DFT results

DFT-HSE06 run on MoTaTe4, iodine-for-tellurium substitution (site 2 of 4) in a sheet, 1 in every 24 substituted finished: average DOS within approximately ±0.4 eV of the Fermi level = 0.288 states/eV per atom
rev-vdW-DF2 run on MoTa4Se10 (Cm), antimony-for-tantalum substitution (site 3 of 4), 1 in every 12 substituted finished: average DOS within approximately ±0.4 eV of the Fermi level = 0.497 states/eV per atom